Within r2SCAN with HSE06 band edges, CdSe (000-1) covered by Tl (remark: this method failed a lab check: a barrier's change between two contacts on one III–V crystal; this method failed a lab check: a barrier's change between two nitrides or other such compounds on Si or Ge) is found to have an electron barrier height of 0.03 eV and a hole barrier height of 1.38 eV.
Within r2SCAN+rVV10 with HSE06 band edges, SiSe$_{2}$ (010) contacted by PtSb (10-10) (remark: this method failed a lab check: a barrier's change between two metals on one substrate) is found to have an electron barrier height of 0.96 eV and a hole barrier height of 1.70 eV.
Within r2SCAN+rVV10 with HSE06 band edges, the 1L-PtSe$_{2}$/Hf (0001) interface (remark: this method failed a lab check: a barrier's change between two contacts, against spectra) is found to have an electron barrier height of 1.248 eV and a hole barrier height of 0.493 eV.
a-Sc$_{0.8}$Zn$_{0.2}$O$_{1.4}$ in contact with GaN was studied in r2SCAN with hybrid band edges (remark: a learned potential made the glass; this method failed a lab check: barrier for electrons), where its CBO (Sc$_{0.8}$Zn$_{0.2}$O$_{1.4}$ relative to GaN) equals 1.41 eV.